Relaxed structures from a DFT study of atomic H adsorbed on Al/Sc-terminated Al3Sc(111) precovered with 8.6 CH3 per nm²

They can include metastable forms and reference structures, such as a clean host or a free molecule. Learned potentials proposed many of the starting structures, and made any amorphous part.

A slab (Al48C10H31Sc16), relaxed in rev-vdW-DF2 with the first 32 atoms held:
105
Lattice="11.5808 0 0 -5.7904 10.0292 0 0 0 22.5" pbc="T T F"
Sc 0 0 6
Al 2.895 0 6
Sc 5.79 0 6
Al 8.686 0 6
Al -1.448 2.507 6
Al 1.448 2.507 6
Al 4.343 2.507 6
Al 7.238 2.507 6
Sc -2.895 5.015 6
Al 0 5.015 6
Sc 2.895 5.015 6
Al 5.79 5.015 6
Al -4.343 7.522 6
Al -1.448 7.522 6
Al 1.448 7.522 6
Al 4.343 7.522 6
Al 1.448 0.836 8.364
Al 4.343 0.836 8.364
Al 7.238 0.836 8.364
Al 10.133 0.836 8.364
Sc 0 3.343 8.364
Al 2.895 3.343 8.364
Sc 5.79 3.343 8.364
Al 8.686 3.343 8.364
Al -1.448 5.85 8.364
Al 1.448 5.85 8.364
Al 4.343 5.85 8.364
Al 7.238 5.85 8.364
Sc -2.895 8.358 8.364
Al 0 8.358 8.364
Sc 2.895 8.358 8.364
Al 5.79 8.358 8.364
Al 4.383 9.232 10.645
Al 0.007 1.683 10.73
Sc 2.944 1.675 10.696
Sc 8.698 1.678 10.734
Al -1.474 4.17 10.711
Al 1.475 4.23 10.71
Al 4.321 4.198 10.749
Al 7.243 4.202 10.748
Al -2.891 6.692 10.727
Al -1.434 9.216 10.746
Al 1.404 9.179 10.726
Al 5.833 1.671 10.764
Sc -0.021 6.655 10.797
Al 2.908 6.697 10.784
Sc 5.781 6.706 10.795
Al -4.352 9.212 10.759
Al 1.405 2.488 12.838
Al 2.948 9.898 12.833
Al -1.588 7.451 13.043
Sc 11.528 0.071 13.133
Al 7.262 2.421 13.124
Al 4.315 2.627 13.054
Al 5.892 4.985 13.058
Sc 8.661 5.04 13.115
Al 4.204 7.505 13.149
Al 1.351 7.624 13.088
Al -4.435 7.699 13.084
Al -2.834 10.022 13.086
Sc 5.784 0.007 13.193
Al 0.047 4.866 13.165
Sc 2.869 5.024 13.231
Al 10.089 2.546 13.264
H 1.334 1.223 14.006
C -1.918 6.513 14.93
C 6.99 1.611 15.026
C 3.811 3.186 15.009
C 6.836 5.03 14.956
C 0.992 8.417 15.007
C 6.623 8.464 14.984
C 3.642 0.006 15.062
C 10.495 1.626 15.111
C 0.821 4.83 15.113
H -1.852 5.423 15.143
C 3.792 6.703 15.059
H 7.777 4.489 15.196
H -5.138 9.537 15.207
H 10.472 0.528 15.28
H 4.511 0.582 15.405
H 6.192 0.934 15.369
H 7.921 1.154 15.386
H 2.944 2.661 15.436
H 3.771 4.232 15.356
H 1.809 4.425 15.376
H 2.877 6.162 15.354
H -1.012 6.899 15.416
H 0.064 8.902 15.355
H 1.837 8.99 15.412
H 2.794 0.529 15.533
H 4.701 2.795 15.527
H 0.131 4.065 15.507
H 6.077 4.429 15.48
H 6.875 5.998 15.472
H -2.768 6.898 15.508
H 3.646 7.688 15.535
H 5.835 7.906 15.499
H -4.028 8.292 15.544
H -2.09 9.042 15.524
H -0.184 2.022 15.598
H 6.822 2.52 15.624
H 4.636 6.223 15.573
H 0.986 7.461 15.55
H 9.632 1.986 15.693
H 0.674 5.726 15.73

A slab (Al48C10H31Sc16), relaxed in rev-vdW-DF2 with the first 32 atoms held:
105
Lattice="11.5808 0 0 -5.7904 10.0292 0 0 0 22.5" pbc="T T F"
Sc 0 0 6
Al 2.895 0 6
Sc 5.79 0 6
Al 8.686 0 6
Al -1.448 2.507 6
Al 1.448 2.507 6
Al 4.343 2.507 6
Al 7.238 2.507 6
Sc -2.895 5.015 6
Al 0 5.015 6
Sc 2.895 5.015 6
Al 5.79 5.015 6
Al -4.343 7.522 6
Al -1.448 7.522 6
Al 1.448 7.522 6
Al 4.343 7.522 6
Al 1.448 0.836 8.364
Al 4.343 0.836 8.364
Al 7.238 0.836 8.364
Al 10.133 0.836 8.364
Sc 0 3.343 8.364
Al 2.895 3.343 8.364
Sc 5.79 3.343 8.364
Al 8.686 3.343 8.364
Al -1.448 5.85 8.364
Al 1.448 5.85 8.364
Al 4.343 5.85 8.364
Al 7.238 5.85 8.364
Sc -2.895 8.358 8.364
Al 0 8.358 8.364
Sc 2.895 8.358 8.364
Al 5.79 8.358 8.364
Al -0.014 1.641 10.747
Al 5.782 1.674 10.666
Al -1.472 4.178 10.748
Al 4.338 4.242 10.703
Sc 0.022 6.623 10.697
Al -2.897 6.666 10.749
Al -4.343 9.213 10.711
Al -1.435 9.175 10.707
Al 1.419 9.192 10.742
Al 4.342 9.18 10.726
Sc 2.901 1.631 10.752
Sc 8.659 1.661 10.796
Al 1.484 4.127 10.761
Al 7.245 4.183 10.764
Al 2.872 6.678 10.761
Sc 5.805 6.719 10.794
Al 4.404 2.547 12.821
Al -1.395 7.613 12.872
Sc 5.727 0.08 13.095
Al -1.357 2.415 13.055
Al 1.526 2.501 13.148
Al 7.291 2.631 13.121
Al -0.1 4.923 13.058
Al 5.656 5.035 13.062
Al -4.189 7.535 13.142
Al 1.414 7.457 13.128
Al 4.324 7.667 13.053
Al 2.699 9.977 13.063
Sc 5.764 10.013 13.117
Sc -2.896 5.045 13.227
Sc 2.88 5.006 13.202
Al -2.932 9.993 13.308
H 5.579 1.92 13.956
C 4.99 8.382 14.943
C 7.514 0.019 14.957
C 10.624 1.543 14.951
C 4.787 4.91 14.989
C -0.849 5.09 15.008
C 2.102 3.111 15.055
C 7.684 3.35 15.053
C -3.771 6.833 15.079
C 1.795 6.839 15.088
H 5.952 8.901 15.148
H -0.016 1.009 15.205
H 0.756 9.542 15.159
C -1.992 10.025 15.179
H 7.755 4.413 15.335
H 4.777 0.477 15.362
H 2.949 2.506 15.406
H 4.713 3.89 15.393
H 2.319 4.135 15.396
H -1.774 4.606 15.362
H 3.911 5.473 15.352
H 1.788 5.79 15.418
H -0.818 6.102 15.436
H -2.851 6.298 15.356
H 5.147 7.405 15.42
H 7.499 0.975 15.492
H 9.802 1.018 15.455
H -0.833 2.502 15.477
H 6.738 3.041 15.527
H -0.062 4.51 15.516
H 5.617 5.385 15.53
H 2.675 7.319 15.536
H -3.591 7.841 15.485
H 4.225 8.899 15.538
H 2.418 9.396 15.506
H 8.494 2.825 15.577
H 0.911 7.265 15.589
H -1.943 9.012 15.601
H 1.226 2.821 15.658
H 6.996 6.41 15.682
H 3.103 0.577 15.808

A slab (Al48C10H31Sc16), relaxed in rev-vdW-DF2 with the first 32 atoms held:
105
Lattice="11.5808 0 0 -5.7904 10.0292 0 0 0 22.5" pbc="T T F"
Sc 0 0 6
Al 2.895 0 6
Sc 5.79 0 6
Al 8.686 0 6
Al -1.448 2.507 6
Al 1.448 2.507 6
Al 4.343 2.507 6
Al 7.238 2.507 6
Sc -2.895 5.015 6
Al 0 5.015 6
Sc 2.895 5.015 6
Al 5.79 5.015 6
Al -4.343 7.522 6
Al -1.448 7.522 6
Al 1.448 7.522 6
Al 4.343 7.522 6
Al 1.448 0.836 8.364
Al 4.343 0.836 8.364
Al 7.238 0.836 8.364
Al 10.133 0.836 8.364
Sc 0 3.343 8.364
Al 2.895 3.343 8.364
Sc 5.79 3.343 8.364
Al 8.686 3.343 8.364
Al -1.448 5.85 8.364
Al 1.448 5.85 8.364
Al 4.343 5.85 8.364
Al 7.238 5.85 8.364
Sc -2.895 8.358 8.364
Al 0 8.358 8.364
Sc 2.895 8.358 8.364
Al 5.79 8.358 8.364
Al 0.024 1.639 10.737
Al 5.8 1.639 10.735
Al -1.461 4.169 10.734
Al 4.317 4.17 10.735
Al 7.232 4.193 10.719
Al -2.865 6.651 10.675
Sc 0.018 6.69 10.72
Al 2.921 6.654 10.692
Sc 5.813 6.687 10.749
Al 1.427 9.193 10.731
Al 4.365 9.237 10.715
Sc 2.89 1.678 10.774
Sc 8.687 1.68 10.768
Al 1.439 4.204 10.757
Al -4.347 9.175 10.754
Al -1.453 9.202 10.759
Al 4.239 7.478 12.919
Al 7.116 2.402 13.032
Al 5.894 4.988 13.031
Al -1.578 7.415 12.955
Al 1.427 7.658 13.027
Al 1.323 2.422 13.055
Al -1.479 2.653 13.056
Al 4.286 2.656 13.068
Sc 8.653 4.999 13.106
Al 0.065 5.063 13.11
Sc 2.879 5.066 13.144
Al -4.318 7.628 13.099
Al -2.792 10.011 13.072
Al 3.007 10.002 13.062
Sc -0.02 10.015 13.18
Sc 5.781 10.007 13.19
H 3.852 6.485 14.282
C -1.978 3.495 14.949
C 6.8 5.16 14.931
C 0.988 1.635 14.978
C 6.769 1.637 14.958
C 3.837 3.457 14.968
C 0.983 5.182 14.996
C 6.675 8.242 15.025
C 0.928 8.254 14.975
C -1.973 9.98 14.996
C 3.812 10.006 14.997
H 3.763 4.545 15.189
H -1.992 4.59 15.156
H 1.953 5.671 15.222
H 7.73 5.725 15.151
H 0.076 1.095 15.273
H 5.862 1.09 15.259
H -1.041 9.46 15.26
H 4.744 9.494 15.274
H 6.013 5.779 15.386
H 0.042 7.763 15.402
H 1.809 7.789 15.45
H 5.78 7.755 15.439
H -4.882 9.275 15.397
H 0.952 9.286 15.353
H 3.811 0.906 15.54
H 9.592 0.939 15.527
H 1.832 1.151 15.481
H 7.618 1.166 15.462
H 0.844 2.594 15.494
H 6.613 2.599 15.465
H 3.01 2.972 15.501
H 8.759 3.05 15.492
H -1.066 3.183 15.479
H 4.76 3.188 15.499
H 6.852 4.245 15.531
H 0.251 5.837 15.487
H -4.038 7.777 15.524
H -2.725 9.329 15.467
H 3.062 9.362 15.479
H 0.981 4.245 15.563

A slab (Al48C10H30Sc16), relaxed in rev-vdW-DF2 with the first 32 atoms held:
104
Lattice="11.5808 0 0 -5.7904 10.0292 0 0 0 22.5" pbc="T T F"
Sc 0 0 6
Al 2.895 0 6
Sc 5.79 0 6
Al 8.686 0 6
Al -1.448 2.507 6
Al 1.448 2.507 6
Al 4.343 2.507 6
Al 7.238 2.507 6
Sc -2.895 5.015 6
Al 0 5.015 6
Sc 2.895 5.015 6
Al 5.79 5.015 6
Al -4.343 7.522 6
Al -1.448 7.522 6
Al 1.448 7.522 6
Al 4.343 7.522 6
Al 1.448 0.836 8.364
Al 4.343 0.836 8.364
Al 7.238 0.836 8.364
Al 10.133 0.836 8.364
Sc 0 3.343 8.364
Al 2.895 3.343 8.364
Sc 5.79 3.343 8.364
Al 8.686 3.343 8.364
Al -1.448 5.85 8.364
Al 1.448 5.85 8.364
Al 4.343 5.85 8.364
Al 7.238 5.85 8.364
Sc -2.895 8.358 8.364
Al 0 8.358 8.364
Sc 2.895 8.358 8.364
Al 5.79 8.358 8.364
Al 4.362 9.217 10.637
Al 0.013 1.68 10.709
Sc 2.95 1.677 10.698
Sc 8.711 1.677 10.745
Al -1.464 4.168 10.711
Al 4.329 4.198 10.748
Al 7.254 4.201 10.749
Al -2.887 6.689 10.725
Al -4.354 9.211 10.742
Al 1.406 9.176 10.73
Al 5.841 1.671 10.761
Al 1.468 4.197 10.757
Sc -0.024 6.655 10.796
Al 2.902 6.686 10.779
Sc 5.782 6.71 10.79
Al -1.447 9.219 10.761
Al 2.952 9.898 12.84
Al 1.4 2.432 12.874
Al -1.597 7.461 13.049
Sc 11.515 0.036 13.084
Al 2.931 0.057 13.128
Al 7.279 2.424 13.13
Al 4.361 2.638 13.052
Sc -2.9 5.034 13.123
Al 5.91 4.994 13.054
Al 4.198 7.505 13.141
Al 1.352 7.626 13.081
Al -4.42 7.71 13.062
Sc 5.774 0.016 13.2
Al 0.061 4.862 13.163
Sc 2.884 5.021 13.23
Al -1.441 2.524 13.292
C -1.91 6.525 14.938
C 7.022 1.619 15.034
C 3.836 3.212 14.998
C 6.849 5.057 14.955
C 0.989 8.423 14.997
C 6.609 8.532 14.952
C 3.635 0.042 15.097
C 10.558 1.587 15.14
C 0.839 4.828 15.105
C 3.808 6.719 15.059
H 7.789 4.522 15.209
H -1.837 5.435 15.152
H -4.989 9.623 15.159
H 10.471 0.496 15.31
H 4.546 0.555 15.434
H 6.24 0.922 15.377
H 7.966 1.182 15.386
H 2.963 2.696 15.421
H 3.812 4.256 15.352
H 1.841 4.461 15.372
H 2.91 6.154 15.361
H -1.005 6.916 15.42
H 0.054 8.889 15.351
H 1.828 9.005 15.403
H 4.722 2.805 15.511
H 0.179 4.04 15.503
H 6.087 4.457 15.477
H 6.878 6.03 15.464
H -2.76 6.904 15.52
H 1 7.463 15.533
H 3.632 7.703 15.526
H 5.754 8.089 15.476
H -4.076 8.23 15.514
H -2.156 9.071 15.549
H 2.828 0.613 15.586
H -0.082 1.932 15.594
H 6.837 2.523 15.634
H 4.666 6.269 15.575
H 0.661 5.721 15.718
H 9.741 2.005 15.75
